CuNi<sub>2</sub>Te<sub>4</sub> (copper nickel telluride) (space group No. 227); DFT (r2SCAN); volume per atom: 22.5 Å^3/atom